| Compound | Symmetry | Functional | Result |
|---|---|---|---|
| In2Fe3La5 | I2_13, no. 199 | r2SCAN meta-GGA | states at the Fermi level 0.82 per eV per atom |
| Ba3CaO4 | Amm2 | r2SCAN meta-GGA | electron mass (along c) 0.75 m_e; electron mass (along a) 0.88 m_e; electron mass (along b) 0.93 m_e |
| Hf3IrCu2 | P-3m1 | r2SCAN meta-GGA | formation energy -0.47 eV/atom |
| AgRhSr6 | P-31c, no. 163 | r2SCAN meta-GGA | mean Bader charge (Sr) 0.90 e; mean Bader charge (Rh) -3.15 e; mean Bader charge (Ag) -2.26 e |